[transition-state theory on r2SCAN+rVV10] Pt/Au(111) (single adatom, B step, triangular microfacet) (remark: this method missed its lab check on barriers; the adatom is metastable, as it's lower once it enters or rearranges the surface; the prefactor is assumed, and may be tenfold off): rate per path of descending the step by exchange (25 °C) = 1.5e+09 s⁻¹, rate per path of descending the step by exchange (100 °C) = 6.1e+09 s⁻¹, rate per path of descending the step by exchange (250 °C) = 3e+10 s⁻¹, rate per path of descending the step by exchange (400 °C) = 7.2e+10 s⁻¹
[transition-state theory on PBEsol with r2SCAN+rVV10's prefactor] a single Al adatom at a close-packed step of Ir(100) (remark: the same calculation in r2SCAN+rVV10 missed its lab check on barriers; the prefactor is assumed, and may be tenfold off): rate per path of descending the step by exchange (25 °C) = 1.2e-17 s⁻¹, rate per path of descending the step by exchange (100 °C) = 1.2e-11 s⁻¹, rate per path of descending the step by exchange (250 °C) = 8e-05 s⁻¹, rate per path of descending the step by exchange (400 °C) = 0.49 s⁻¹
[transition-state theory on r2SCAN+rVV10 with PBEsol's prefactor] Nb/Pt(111) (single adatom, B step, triangular microfacet) (remark: this method missed its lab check on barriers; the adatom is metastable, as it's lower once it enters or rearranges the surface; the slab's magnetism may be an artefact; the prefactor is assumed, and may be tenfold off; only a scale, as the barrier is under 3 kT): rate per path of descending the step by exchange (100 °C) = 2.9e+11 s⁻¹, rate per path of descending the step by exchange (250 °C) = 6.3e+11 s⁻¹, rate per path of descending the step by exchange (400 °C) = 9.5e+11 s⁻¹
[transition-state theory on PBEsol] single tin adatom at an A-type step, with its square microfacet, on Hf(0001) (remark: the same calculation in r2SCAN+rVV10 missed its lab check on barriers; the prefactor is assumed, and may be tenfold off): rate per path of descending the step by exchange (25 °C) = 1.2e+08 s⁻¹, rate per path of descending the step by exchange (100 °C) = 7.9e+08 s⁻¹, rate per path of descending the step by exchange (250 °C) = 7.2e+09 s⁻¹, rate per path of descending the step by exchange (400 °C) = 2.4e+10 s⁻¹